{"compound": "triclinic C₅H₁₃N₃O₃", "space_group": "P1̄", "method": "rVV10", "remark": "doubtful: the cell isn't fully relaxed", "effective mass of electrons [m_e]": 8.55}
{"compound": "triclinic CsGeS₅Ta", "space_group": "P1̄", "system": "(001) biaxial strain, ε = +1.2%", "method": "DFT-r2SCAN", "remark": "doubtful", "effective mass of electrons [m_e]": 0.55}
{"compound": "Ba2HfSe4", "space_group": "P21/m", "system": "+1.12% shear strain between [100] and [010]", "method": "DFT-r2SCAN", "effective mass of electrons [m_e]": 0.65}
{"compound": "triclinic C₇H₈N₂O₂", "space_group": "P1̄", "method": "rVV10", "remark": "doubtful", "effective mass of electrons [m_e]": 6.49}
{"compound": "tetragonal Hg₃S₅Zn₂", "space_group": "I4̄m2", "system": "under uniaxial strain of -0.5% in the [001] direction", "method": "DFT-r2SCAN", "effective mass of electrons [m_e]": 0.09}
{"compound": "C10H10O4Se2", "space_group": "P-1", "system": "on the lattice of C10H10O4S2", "method": "HSE06+D3", "effective mass of electrons [m_e]": 1.47}
{"compound": "monoclinic Al₄AsPSb₂", "space_group": "Cm", "system": "under uniaxial strain of -3% in the [001] direction", "method": "DFT-r2SCAN", "effective mass of electrons [m_e]": 0.36}
{"compound": "triclinic Ag₂AlInS₂SeTe", "space_group": "P1", "method": "DFT-PBEsol", "effective mass of electrons [m_e]": 0.11}
{"compound": "orthorhombic CdCsF₅Rb₂", "space_group": "Immm", "system": "(100) biaxial strain, ε = -1.5%", "method": "DFT-r2SCAN", "effective mass of electrons [m_e]": 0.50}
{"compound": "orthorhombic Ag₂BaO₃SeSi", "space_group": "Cmm2", "system": "(100) biaxial strain, ε = +2%", "method": "DFT-HSE06", "effective mass of electrons [m_e]": 0.37}
{"compound": "orthorhombic GeLuNO₂", "space_group": "Imma", "method": "r2SCAN+rVV10", "effective mass of electrons [m_e]": 0.75}
{"compound": "monoclinic FeLaO₆PbSn", "space_group": "Pc", "method": "DFT-r2SCAN", "remark": "not the ground state", "effective mass of electrons [m_e]": 1.50}